Simulation summary

* BaNiGe [Cmce]: optPBE-vdW (remark: doubtful: it includes the strain energy of another functional's geometry) energy of formation -0.52 eV per atom
* YNi3AuB [P-31m], Ga substituting for B, 1 in 6: r2SCAN lattice constant a 5.138 Å, lattice constant c 7.268 Å, mean distance from the doped site to its 6 nearest neighbours 2.240 Å, change in volume per atom 2.740 %
* CuAgMnSiS$_{4}$ [I$\bar{4}$]: HSE06 transverse speed of sound in a polycrystal 2.464 km/s, elastic Debye temperature 302.5 K
* BeZn$_{3}$Se$_{4}$ [P$\bar{4}$3m]: HSE06 energy of formation -0.87 eV per atom
* Ti$_{3}$MoN$_{2}$ [C2/m]: HISS calculated band gap 0.00 eV
* MgPdAu$_{6}$ [I4/mmm]: PET-OMAD-S (machine-learned potential) volume 16.5 Å³ per atom
* La2Ni3Ge [P-6m2]: r2SCAN density of states within about 0.2 eV of the Fermi level 0.653 states/eV per atom
* Sr$_{2}$SeBr$_{2}$, nanosheet: r2SCAN+D3(BJ) electron affinity 3.07 eV
* CdZn$_{4}$Se$_{2}$Te$_{3}$(11$\bar{2}$0) [R3m], 6.3 Å film: PBEsol surface energy 0.30 J/m²
* In$_{6}$AlP$_{6}$As [R3m], neutral In vacancy ($\mathrm{V_{In}}$) (site 4 of 6), 42-atom cell, from the pure elements: PBEsol (remark: doubtful: it relaxed to a cell whose proportions differ from the given one's by over 8%) defect formation energy 4.10 eV
* Ta$_{4}$CuGa [I422], substitutional Mn on the Cu site ($\mathrm{Mn_{Cu}}$), 1 in 4: r2SCAN-L density of states within about 0.4 eV of the Fermi level 0.775 states/eV per atom
* PdNiZnIn(110) [F$\bar{4}$3m], 10.9 Å film: HSE06 calculated band gap 0.00 eV
* tetragonal AgGaS$_{2}$(110), 12.0 Å film: LDA (remark: doubtful: it includes the strain energy of another functional's geometry) surface energy 0.55 J/m²
* PbBiO$_{2}$F [P2$_{1}$/m]: LDA calculated widest gap near the Fermi level 2.116 eV, calculated gap between filled and empty levels 2.116 eV
* In3AlAs2Sb2 [P3m1], (11-20) surface, 8.8 Å film: HSE06 ionization potential 5.23 eV
* Ti$_{2}$InAl [P4/mmm], substitutional Mo on the Ti site ($\mathrm{Mo_{Ti}}$), 1 in 16: WC (remark: doubtful: it includes the strain energy of another functional's geometry) substitution energy 0.69 eV
* Nb2Rh2AsP [P21/m]: BEEF-vdW density of states within about 0.4 eV of the Fermi level 0.660 states/eV per atom, energy of mixing from NbRhP and NbRhAs in the Pnma structure 1.122 meV/atom
* Mn$_{3}$Sn$_{2}$, (10$\bar{1}$1)-cut slab, about 9 Å thick, with Pb for the outermost Sn: r2SCAN (remark: doubtful: the result may owe much to the strain of another method's geometry) density of states within about 0.2 eV of the Fermi level 0.798 states/eV per atom, spin polarisation near the Fermi level -15.77 %, largest spin moment on one atom 3.034 μB
* La$_{3}$As$_{2}$S [P$\bar{3}$m1]: r2SCAN+SOC calculated band gap 0.00 eV
* CaZnGe(11$\bar{2}$0) [P6$_{3}$/mmc], 6.4 Å film: HSE06 (remark: doubtful) density of states within about 0.2 eV of the Fermi level 0.265 states/eV per atom
* CdZnSn$_{2}$Sb$_{4}$ [Ama2]: PBEsol energy of formation 0.02 eV per atom
* Ag$_{2}$Cu$_{7}$Al$_{3}$ [Imm2]: HSE06 (remark: doubtful: it includes the strain energy of another functional's geometry) energy of formation -0.12 eV per atom
* Nb7Mn6 [R-3m], (10-11) surface, 8.4 Å film: PBEsol net moment 0.67 μB per atom
* Pt$_{2}$CuAl [P4/mmm], substitutional Ni on the Al site ($\mathrm{Ni_{Al}}$), 1 in 8: BEEF-vdW density of states within about 0.4 eV of the Fermi level 0.409 states/eV per atom
* IrIn$_{3}$(110) [Pnma], 5.5 Å film: HSE06 work function 4.25 eV
* Ti$_{3}$Cu$_{4}$Al [Pmm2], substitutional Pd on the Cu site ($\mathrm{Pd_{Cu}}$) (site 3 of 3), 1 in 16: r2SCAN+rVV10 (remark: doubtful: it includes the strain energy of another functional's geometry) substitution energy -0.90 eV
* TaPt, (110)-cut slab, about 9 Å thick ({11-22} on the underlying hexagonal axes): r2SCAN density of states within about 0.2 eV of the Fermi level 0.716 states/eV per atom
* RuCuZn$_{2}$, (110)-cut slab, about 8 Å thick, with Ni for the outermost Cu: r2SCAN density of states within about 0.2 eV of the Fermi level 0.882 states/eV per atom
* Ag$_{3}$GeS$_{4}$ [Pmn2$_{1}$], neutral S vacancy ($\mathrm{V_{S}}$) (site 2 of 3), 32-atom cell, from the pure elements: PBEsol defect formation energy 1.14 eV
* L12 MnPd3 [Pm-3m], (111) surface, 6.7 Å film: PBEsol surface energy 1.75 J/m²
* SrCaSn$_{2}$O$_{6}$ [Pmn2$_{1}$], substitutional F on the O site ($\mathrm{F_{O}}$) (site 4 of 4), 1 in 24: r2SCAN lattice constant a 8.013 Å, lattice constant b 5.775 Å, lattice constant c 5.657 Å, mean distance from the doped site to its 2 nearest neighbours 2.215 Å, change in volume per atom 1.931 %
* Ba$_{3}$In$_{4}$Ge$_{2}$ [C2/m]: PBEsol shortest distance between two atoms 2.799 Å